Calculated properties

hexagonal Pt1 Sb2 Ti6 (P-62m, No. 189) was studied in r²SCAN, where its ρλ product along the least favorable axis equals 57.6 ×10⁻¹⁶ Ω m².
Within r²SCAN, orthorhombic Au1 Rh6 Sc5 (Immm, No. 71) is found to have a ρλ product along the least favorable axis of 21.6 ×10⁻¹⁶ Ω m².
orthorhombic Nb1 P1 Ta2 (Cmcm, No. 63) was studied in r²SCAN, where its ρλ product along the least favorable axis equals 16.8 ×10⁻¹⁶ Ω m².
Within r²SCAN, orthorhombic Ce1 In2 (Imma, No. 74) is found to have a ρλ product along the least favorable axis of 33.5 ×10⁻¹⁶ Ω m² and a charge-current spin polarization Pj of -6 %.
Within r²SCAN, monoclinic C3 Ga3 Mn2 Sc4 (C2/c, No. 15) is found to have a ρλ product along the least favorable axis of 393 ×10⁻¹⁶ Ω m².
MnPt9Zn2 (P4/mmm) was studied in r²SCAN, where its ρλ product along the least favorable axis equals 10.9 ×10⁻¹⁶ Ω m² and its charge-current spin polarization Pj equals -5 %.
Within r²SCAN, monoclinic Ag1 In2 La2 (C2/m, No. 12) is found to have a ρλ product along the least favorable axis of 38.7 ×10⁻¹⁶ Ω m².
rhombohedral Ba2 Ga6 Pt1 Ru1 (R-3m, No. 166) was studied in r²SCAN, where its ρλ product along the least favorable axis equals 40.3 ×10⁻¹⁶ Ω m².
orthorhombic Ga2 Ge1 Pd1 Sr1 (Cmcm, No. 63) was studied in r²SCAN, where its ρλ product along the least favorable axis equals 19.2 ×10⁻¹⁶ Ω m².
Y3Mg3Pd2Ag (P-62m) was studied in r²SCAN, where its ρλ product along the least favorable axis equals 25.6 ×10⁻¹⁶ Ω m².
Within r2SCAN+rVV10, Au3Bi5Sb (P31m) is found to have a ρλ product along the least favorable axis of 13.2 ×10⁻¹⁶ Ω m².
Within r²SCAN, hexagonal B2 Eu3 Ni13 (P6/mmm, No. 191) is found to have a ρλ product along the least favorable axis of 18.1 ×10⁻¹⁶ Ω m² and a charge-current spin polarization Pj of -34 %.
Within r²SCAN, monoclinic Ni3 S4 Sn1 (C2, No. 5) is found to have a ρλ product along the least favorable axis of 512 ×10⁻¹⁶ Ω m².
orthorhombic Ag3 In1 Sr1 (Imma, No. 74) was studied in r²SCAN, where its ρλ product along the least favorable axis equals 15.8 ×10⁻¹⁶ Ω m².
tetragonal Al15 Cu2 La5 Pt3 (I4mm, No. 107) was studied in r²SCAN, where its ρλ product along the least favorable axis equals 37.3 ×10⁻¹⁶ Ω m².
rhombohedral C3 N1 V6 (R3, No. 146) was studied in r²SCAN, where its ρλ product along the least favorable axis equals 15.4 ×10⁻¹⁶ Ω m².
monoclinic Fe1 Mg1 N4 W2 (P21/m, No. 11) was studied in r²SCAN, where its ρλ product along the least favorable axis equals 700 ×10⁻¹⁶ Ω m² and its charge-current spin polarization Pj equals -58 %.
Within r²SCAN, tetragonal Ba2 In1 Pt4 Zn3 (P-4m2, No. 115) is found to have a ρλ product along the least favorable axis of 35.4 ×10⁻¹⁶ Ω m².
Within r²SCAN, tetragonal Pd1 Si3 Sr2 Zn4 (P-4m2, No. 115) is found to have a ρλ product along the least favorable axis of 36.2 ×10⁻¹⁶ Ω m².
Sr3PdAg3 (C2/m) was studied in r²SCAN, where its ρλ product along the least favorable axis equals 32.1 ×10⁻¹⁶ Ω m².
tetragonal Au2 Sb1 Sc5 (I4/mcm, No. 140) was studied in r²SCAN, where its ρλ product along the least favorable axis equals 34.8 ×10⁻¹⁶ Ω m².
Within r2SCAN+rVV10, monoclinic Co5 Ni1 Te12 (C2/m, No. 12) is found to have a ρλ product along the least favorable axis of 89.3 ×10⁻¹⁶ Ω m².
rhombohedral Cr1 Se3 Zr1 (R-3, No. 148) was studied in r²SCAN, where its ρλ product along the least favorable axis equals 64.6 ×10⁻¹⁶ Ω m² and its charge-current spin polarization Pj equals 100 %.
orthorhombic Ni1 Si1 Zr2 (Amm2, No. 38) was studied in r²SCAN, where its ρλ product along the least favorable axis equals 16.8 ×10⁻¹⁶ Ω m² and its charge-current spin polarization Pj equals 6 %.